First-principles data

formula; space group; system; method; remark; result
VRuCoSi₃ (vanadium ruthenium cobalt silicide); R3m; neutral Va_Ru defect, calculated in a cell of 24 atoms; DFT (PBEsol); -; density of states within about 0.4 eV of the Fermi level 0.555 states/eV per atom
VTlF₂ (vanadium thallium fluoride); -; (11-20) film, ~10 Å thick, indexed on the ordered crystal's axes, outermost Tl replaced by In; WC; -; magnetic moment 0.75 μB/atom
InAu₂Sb (indium gold antimonide); P4/mmm; (110) facet, d_slab = 5.6 Å; DFT (r2SCAN); -; "mean distance to the nearest neighbour 2.787 Å; distance between the film's outermost nuclei 2.926 Å; shortest distance between two atoms 2.739 Å"
Ni₂Ge (nickel germanide); P6₃/mmc; Sb_Ge defect, site fraction 1/12; BEEF-vdW; -; density of states within about 0.4 eV of the Fermi level 0.617 states/eV per atom
(101)-oriented intermetallic Au₂In surface; I4/mcm; d_slab = 11.4 Å; DFT (r2SCAN); -; work function 4.61 eV
As₂Se₃; -; sheet; rSCAN; -; electron affinity 4.48 eV
(001)-oriented intermetallic Y₃Ni surface; Pnma; d_slab = 9.4 Å; PET-OMat-S (machine-learned potential); -; surface energy 0.97 J/m2
Au₃TaSe₄ (gold tantalum selenide); P4̄3m; neutral Va_Ta defect, calculated in a cell of 32 atoms; hybrid DFT (HSE06); -; "calculated widest gap near the Fermi level 1.447 eV; calculated gap between filled and empty levels 0.000 eV"
VCrFe2; F-43m; -; SOGGA; -; "density of states within about 0.2 eV of the Fermi level 1.178 states/eV per atom; spin polarisation near the Fermi level 43.63 %; largest spin moment on one atom 1.820 μB"
In8Al8S15I; Cm; -; optB86b-vdW; -; density of states within about 0.4 eV of the Fermi level 0.057 states/eV per atom
Cs₃K₂AgSb₂ (cesium potassium silver antimonide); R3̄m; Au_Ag defect, site fraction 1/4; DFT-LDA; -; "calculated widest gap near the Fermi level 0.807 eV; calculated gap between filled and empty levels 0.807 eV"
SnSi₃C; Imm2; -; OFR2; -; density of states within about 0.2 eV of the Fermi level 0.083 states/eV per atom
(110)-oriented Heusler ThAu₂In surface; -; d_slab = 7.5 Å; hybrid DFT (HSE06); doubtful; work function 3.71 eV
Nb6PtAg; Pm-3; Au substituting for Pt, 1 in 4; DFT (PBEsol); -; substitution energy 1.23 eV
Re2SSeTe2; -; As substituting for S in a sheet, 1 in 6; hybrid DFT (HSE06); doubtful: the cell isn't fully relaxed; work function 5.02 eV
MgSnZn₂O₄ (magnesium tin zinc oxide); Cm; (010) facet, d_slab = 5.0 Å; DFT-LDA; -; electron affinity 3.02 eV
Ru2O5; C2/m; -; MACE-MPA-0 (machine-learned potential); -; formation energy -0.96 eV/atom
tetragonal YSi₂; -; Sc_Y defect, site fraction 1/10; M06-SX; -; density of states within about 0.4 eV of the Fermi level 0.298 states/eV per atom
Ga7As4Sb3; Cm; neutral Ga vacancy (site 3 of 7), 28-atom cell, from the pure elements; DFT (r2SCAN); doubtful; formation energy 2.99 eV
intermetallic Y₂RhNi₃Ga₄; C222; -; DFT-LDA; -; density of states within about 0.4 eV of the Fermi level 0.623 states/eV per atom
Hf₃Zr₂S₄Se₆; Cm; sheet, 1-layer-thick film; DFT-LDA; -; ionization potential 5.90 eV
CuNiO₂ (copper nickel oxide); P6₃/mmc; -; mBEEF; -; "density of states within about 0.4 eV of the Fermi level 0.421 states/eV per atom; spin polarisation near the Fermi level 96.51 %; largest spin moment on one atom 1.107 μB"
HfZr₂V₂N₅ (hafnium zirconium vanadium nitride); R3̄m; neutral Hf_Zr defect, calculated in a cell of 40 atoms; DFT (PBEsol); doubtful; "density of states within about 0.4 eV of the Fermi level 0.440 states/eV per atom; spin polarisation near the Fermi level 6.41 %; net spin moment of the cell 0.521 μB; largest spin moment on one atom 0.979 μB"
Cd5ZnS3Te3; Cm; neutral Cd interstitial, 36-atom cell, from the pure elements; SCAN+rVV10; doubtful: it includes the strain energy of another functional's geometry; formation energy 1.89 eV
KAuC2; P4/mmm; (110) surface, 14.9 Å film; rVV10; doubtful: it includes the strain energy of another functional's geometry; surface energy 0.26 J/m2
intermetallic LiNbRhIn; F4̄3m; -; SevenNet-l3i5 (machine-learned potential); -; bulk modulus 163 GPa
Ta₂TiO₆ (tantalum titanium oxide); P4₂/mnm; (001) facet, d_slab = 13.3 Å; DFT (PBEsol); -; "density of states within about 0.2 eV of the Fermi level 0.432 states/eV per atom; spin polarisation near the Fermi level 27.97 %; largest spin moment on one atom 0.277 μB"
enargite-type Cu₃PSe₄; -; Ag_Cu defect (site 1 of 2), site fraction 1/12; BEEF-vdW; doubtful: it includes the strain energy of another functional's geometry; substitution energy 0.13 eV
BiSbSeTe2; R-3m; sheet, 1 layer; HISS+SOC; doubtful; ionization potential 5.53 eV
Y₂GaTe (yttrium gallium telluride); Cmcm; -; DFT (PBEsol); -; elastic Debye temperature 295.8 K
(100)-oriented Sc₆CN₂ surface; C2/m; d_slab = 13.7 Å; HSEsol; -; density of states within about 0.2 eV of the Fermi level 0.498 states/eV per atom
HfZrCoSi₂ (hafnium zirconium cobalt silicide); I4̄m2; -; hybrid DFT (HSE06); -; magnetic moment 0.33 μB/atom